DFT results

With optB88-vdW, we obtain for ordered Hf0.25Zr0.5Ti0.25N [P4mm] a density of states within about 0.2 eV of the Fermi level of 0.375 states/eV per atom.
With r2SCAN+D3(BJ), we obtain for an ultrathin sheet of Hf2ZrSnS8 [C2/m] (number of layers: 3) an electron effective mass of 0.38 m_e.
Calculations on K(i)⁰ in KGaCr2O8 [C2/m] (36-atom supercell, elemental reference states) with BLYP (remark: doubtful: it includes the strain energy of another functional's geometry) yield a formation energy of -1.7 eV.
Calculations on an ultrathin sheet of LaAt3 [Cmcm] (number of layers: 2) with HSE06+D3(BJ) yield a calculated band gap of 2.4 eV.